Simulation summary

We ran r²SCAN on a neutral Fe vacancy in Fe4Pt3Pd [P4/mmm] (32-atom cell) and found that its DOS within ~0.4 eV of EF is 0.619 states/eV per atom, its spin polarisation near the Fermi level is -51.79 %, its total magnetic moment per cell is 52.77 μ_B and its maximum site-projected spin moment is 3.281 μ_B.